Ge (Fd-3m) substitutionally doped with 1.4×10²¹ cm⁻³ As (3.12 at.%), regularly spaced neutral dopants, constrained to the pristine r2SCAN cell, no SO coupling, CBM assigned to the L point
functional: HSE06 on r2SCAN geometries
remark: not checked against measurements; the sampled k-points may miss some valleys
εF − εc for the undoped host with a jellium background at matched electron concentration: 0.501 eV

(101) face of alpha-cristobalite SiO2 carrying 4.9 hydroxyls per square nanometre as single silanols, C atom (in C10H11HfO; bonded to H, 2 C and Hf; one of 10 alike) of the adsorbed product of the step O-Hf(C5H5)2Cl* + H2O → O-Hf(C5H5)2(OH)* + HCl (earlier: HfCp2Cl2 binds at O-H and loses Cl as HCl), adsorption density 0.61 nm⁻²
functional: PBEsol ΔSCF on r2SCAN+rVV10 geometries
remark: not checked against measurements; the product may have lower forms
core-level C 1s binding-energy shift (relative to C bonded to H, 2 C and Hf in gaseous HfCp2Cl2): -0.26 eV

(CH3)3CNH on N-terminated ε-TaN(10-11)
functional: rev-vdW-DF2
remark: this method missed its lab check
ΔE_form with CH4, NH3 and H2 gases as the energy reference: 0.51 eV

polar o-ZrO2 with 3.12% of the cations replaced by Mg and 1.56% of the O sites left vacant as compensation, (001) thin film, in-plane biaxial strain -2%, one Zr31MgO63 quasirandom supercell, homogeneous ferroelectric switching along the Pbcm path in which O²⁻ penetrates the cation planes
functional: r2SCAN
remark: not checked against measurements
polarization switching barrier: 125.1 meV per formula unit
relative energy of the reversed state (initial state = 0, dopants not redistributed): 0.0 meV per formula unit
c-axis spontaneous polarization, half the polarization change on switching: 64.7 μC/cm²

wurtzite beryllium oxide (space group P6_3mc), Be vacancy defect neighboring a H interstitial (Vac_Be–H_i), charge -1, atom: O with 3 Be at 1.56 to 1.57 Å, 1.8 Å from the defect
functional: HSE06 ΔSCF on r2SCAN geometries
remark: such values missed their lab check
binding-energy shift of the O 1s photoemission peak from its position in the defect-free material: -2.01 eV

InGaZnO4 (amorphous), O atom (bonded to 1 In, 1 Ga and 2 Zn; 2.53 Å from the defect) at interstitial H (charge +1; as a hydroxyl; nearest metals Ga at 2.4 Å, Zn at 2.5 Å, Zn at 2.7 Å, Zn at 2.8 Å and Ga at 2.9 Å)
functional: LAK on r2SCAN geometries
remark: such values missed their lab check; a learned potential made the glass; includes a lasting rearrangement of the glass
¹⁷O quadrupolar coupling constant C_Q: -2.99 MHz

RuH2(PF3)_ads → RuH2_ads + PF3_ads step on the Ru/Si-terminated surface of CsCl-type RuSi(110)
functional: optB88-vdW//rev-vdW-DF2
remark: the same calculation in rev-vdW-DF2 missed its lab check; no saddle was found on the path
barrier along the proposed path, relative to the adsorbed reactant: 0.60 eV

Si (space group Fd-3m), N on Si's site at the 30° Shockley partial, Burgers vector 1/6⟨112⟩, line along ⟨110⟩, glide plane (111), core structure: glide set, with its core atoms paired along the line, one defect per 15.4 Å of line
functional: dielectric-dependent r2SCAN hybrid on r2SCAN geometries
remark: the same calculation in r2SCAN missed its lab check
dislocation binding energy of the defect with charge 0, positive if attractive: 1.30 eV

TiN (space group Fm-3m), Fe migration by the vacancy mechanism, on Ti's site, paired with a vacancy of Ti
functional: RPBE on r2SCAN geometries
remark: not checked against measurements; activation energies built on it missed their lab check
3D migration barrier: 2.73 eV
peak energy of the highest impurity–vacancy exchange step, measured from the most strongly bound impurity–vacancy pair: 1.26 eV

wurtzite-type GaN with magnesium substituted on 16.7% and silicon on 16.7% of the cation sites, (0001) film, equibiaxial strain -2%, one SQS realization, cell contents Ga32Mg8Si8N48
functional: r2SCAN
remark: the same calculation in r2SCAN+rVV10 missed its lab check
in-plane optical dielectric constant (perpendicular to c): 4.91
εzz^∞ (z ∥ c): 5.19

β-silicon nitride (space group P6_3/m), Vac_N-mediated As_N diffusion, path: the lowest for long-range travel along one line, charge +1
functional: r2SCAN
remark: not checked against measurements
lowest principal value of the elastic dipole difference, saddle point minus orientation-averaged ground state (positive = expansive): -7.5 eV
middle eigenvalue of ΔP = P_saddle − ⟨P_ground state⟩, with ⟨ ⟩ the average over orientations (positive for lattice expansion): 5.2 eV
largest principal value of the saddle-point elastic dipole tensor relative to the orientationally averaged ground-state dipole tensor (positive for lattice expansion): 13.5 eV

second intermediate in the aqueous cleavage of the Si-N bond of Si(NHSiH3)2F-NHSiH3 (a cluster model of silicon nitride) by OH⁻ with N(CH3)4⁺, 3 further explicit waters, etchant at 1 mol/L, its parts already together, associative path; at this point: adduct
functional: B3LYP-D4/C-PCM
d(Si–N) for the bond to the leaving group: 1.971 Å
silicon–oxygen distance in the new bond: 1.692 Å
angle between the newly formed bond and the leaving-group bond: 86 degrees

4H-SiC(0001), with one OH on each top Si atom, recoil ejection of OH from the surface, kick along the outward normal to the group OH as a whole, which has 1 O-Si bond to the surface and whose O lies 0.41 Å below the highest atom, 0.98 nm² cell at 0 K
functional: r2SCAN+rVV10 on r2SCAN geometries
remark: not checked against measurements
ΔE for removal of neutral OH to infinity (all atoms frozen): 5.91 eV

(11-20) 180° domain wall in wurtzite Al0.833Mg0.083Ti0.083N, armchair domain wall, single random-alloy snapshot (240 sites)
functional: r2SCAN+rVV10
d_mean(Al) inside a domain: 1.896 Å
d_mean(Mg) inside a domain: 2.039 Å
d_mean(Ti) inside a domain: 1.921 Å
avg. Al bond length, DW region: 1.890 Å
avg. Mg bond length, DW region: 2.033 Å
avg. Ti bond length, DW region: 1.917 Å

AlH2(EtCp) adsorbed on Al/Co-terminated CoAl(110)
functional: RPBE//rev-vdW-DF2
remark: the same calculation in rev-vdW-DF2 missed its lab check on binding energies; some starts fell apart, so it may be short-lived
G_ads (harmonic), 10 Pa, 200 °C: -0.42 eV
G_ads (harmonic), 10 Pa, 300 °C: -0.10 eV
G_ads (harmonic), 10 Pa, 400 °C: 0.23 eV

In2O3 (amorphous), In atom (with a share of the trapped electrons; neighbours O at 2.18, 2.25, 2.25 and 2.26 Å; nearest metal In at 3.08 Å; 1.91 Å from the defect) at an O vacancy holding one H (charge -1; as H on metal; the missing O was bonded to 3 In; nearest metals In at 1.8 Å, In at 1.9 Å, In at 2.2 Å, In at 3.5 Å and In at 3.5 Å)
functional: LAK ΔSCF on r2SCAN geometries
remark: not checked against measurements; a learned potential made the glass; it may ionize in a larger cell; metals trap two of the electrons, and in HSE06 such forms are almost never as stable as charge +1; without the cell's charged background, about 0.2 eV higher per unit of positive charge
EB(In 3d) − ⟨EB(In 3d, defect-free film)⟩: -0.49 eV